Simulation summary

According to r2SCAN, a near-interface H interstitial at coherently strained Al₀.₂₅Ga₀.₇₅As on GaAs(001) (2.8 Å into the Al0.25Ga0.75As from interface 1, bonded to 1 As + 1 Ga at charge +1, bonded to 1 Al at charge -1) (remark: one site in one model; shallow levels aren't counted; its depth differs with its charge) has a stable charge state at the VBM of GaAs of 1 e and a stable charge state at the CBM of GaAs of -1 e.